First-principles data

Crystal, Space group, System, Method, Remark, Result, measured
Ga₂Al₂As₃Bi, Pm, -, GGA-PBEsol, -, theoretical gap between filled and empty levels 0.000 eV, -
CoNiSi₄, R3̄m, "(112̄0) slab, 3.8-Å-thick slab", SevenNet-0 (machine-learned potential), -, surface energy 1.1 J/m2, -
TaW3, Cmmm, -, GGA-PBEsol, -, lowest optical phonon at the zone centre (negative if imaginary) 96.44 cm⁻¹, -
Mg₂PBr, R3m, "(112̄0) slab, 8.5-Å-thick slab", SCAN, -, electron affinity 3.9 eV, -
IrCoSi₂, P2₁, "(001) slab, 13.7-Å-thick slab", GGA-PBEsol, -, surface energy 1.8 J/m2, -
Hf2Ti2NbN5, Imm2, "neutral Hf-on-Nb antisite, 50-atom cell, from the pure elements", GGA-PBEsol, -, formation energy -1.4 eV, -
AgLi₅AlSn, R3m, "neutral V_Li (next to 3 Ag, 3 Al, 7 Li and 1 Sn), 32 atoms/cell", PW91, -, density of states within about 0.4 eV of the Fermi level 0.336 states/eV per atom, -
Ta₃MoGe₄Si₄, I4mm, -, GGA-PBE, -, density of states within about 0.4 eV of the Fermi level 0.278 states/eV per atom, -
NiS, P42/mmc, "neutral Ni-on-S antisite, 32-atom cell", GGA-PBE, -, mean outward shift of the defect site's first shell of neighbours 0.080 Å; largest shift of a host atom 0.083 Å, -
strontiofluorite (strontium difluoride), -, -, GGA-PBE, doubtful: it includes the strain energy of another functional's geometry, formation energy -3.9 eV/atom, formation enthalpy -1233 kJ/mol (cubic)
α-SnO, P4/nmm, "sheet, 4 layers", PBE+D3(BJ), -, theoretical smallest direct gap 1.780 eV, bulk SnO (P4/nmm): smallest direct gap 2.5 eV
muriate of potash, -, "(110)-oriented film, approximately 9 Å thick, with Rb on the outermost K sites", HSE06@PBE, -, theoretical smallest direct gap 5.606 eV, -
AgSe, C2/c, "(010) slab, 8.2-Å-thick slab", GGA-PBEsol, doubtful: it includes the strain energy of another functional's geometry, surface energy 0.7 J/m2, -
orthorhombic germanium(II) sulfide, Pnma, "isolated sheet, 4 layers thick", optB88-vdW, doubtful, electron effective mass 0.32 m_e, -
In₃GaTeSe₃, P3m1, -, HSE06@PBE, -, theoretical widest gap near the Fermi level 0.870 eV; theoretical gap between filled and empty levels 0.870 eV, -
Ga2Al2PN3, I-42m, -, PW91, doubtful, hole mass (harmonic mean over directions) 0.671 m_e, -
BaPbSn₂O₆, Amm2, "neutral V_Sn, 30-atom cell, chemical potentials of the pure elements", PET-OMat-S (machine-learned potential), -, formation energy 6.8 eV, -
cobalt monoselenide, P4/nmm, "isolated sheet, 1-layer-thick film", DFT-LDA, -, work function 4.1 eV, -
Al3PAs2, Imm2, "neutral Al vacancy (next to 3 As and 1 P), 54-atom cell", DFT-LDA, "doubtful: the moment doesn't fit the electron count, so bands are partly filled on this k-mesh", theoretical widest gap near the Fermi level 0.959 eV; theoretical gap between filled and empty levels 0.000 eV, -
Pd₂InSb, Pmn2₁, "(100) slab, 3.9-Å-thick slab", GGA-PBE, -, work function 4.1 eV, -
theta-aluminium oxide, -, "neutral V_O (site 3 of 3), 30 atoms/cell", GGA-PBEsol, -, mean outward shift of the defect site's first shell of neighbours -0.030 Å; largest shift of a host atom 0.201 Å, -
ordered Al₀.₇₅In₀.₂₅P, P4̄3m, "neutral Pᵢ, 32 atoms/cell", GGA-PBEsol, -, largest shift of a host atom 1.039 Å, -
AuInSn, -, "(110)-oriented film, around 9 Å in thickness", GGA-PBE, -, lattice constant a 4.760 Å; lattice constant b 12.61 Å; mean distance to the nearest neighbour 2.858 Å; height between the outermost atoms 7.541 Å, -
WMoS₂Te₂, P6̄m2, "neutral Hᵢ, 24 atoms/cell", HSEsol, -, theoretical widest gap near the Fermi level 0.491 eV; theoretical gap between filled and empty levels 0.000 eV; net spin moment of the cell 1 μB; largest spin moment on one atom 0.262 μB, -